Mg₈PdPt₂ intermetallic [Immm]; r2SCAN; mass fraction released as Mg in the first step 3.5 %